DFT results

| formula | case | functional | remark | relative energy of substitutional Ge, referenced to the most stable Ge state there [eV] | energy of the Ge–vacancy pair on the Cu lattice sites above the Ge ground-state configuration there [eV] | ΔE of the Ge interstitial or interstitialcy vs. the most stable Ge configuration there [eV] |
|---|---|---|---|---|---|---|
| Ge diffusion along the coincidence interface of Cu(111) with Ta-terminated WC-type TaN(0001) | matched at 4:3 surface cells, rotated by 30°, TaN strained by -0.6% and -0.6% | RPBE | the same calculation in r2SCAN missed its lab check; an idealized interface | 0.00 | 0.30 | 0.52 |